Computed values

When interstitial B at the Σ5 (310)[001] symmetric tilt grain boundary in CsCl-type RuAl (1.18 solute atoms per nm²) is calculated with GGA-PBEsol (remark: not checked against measurements), the E_seg at the most stable site vs. the same site type in bulk RuAl (negative if bound) is -1.39 eV.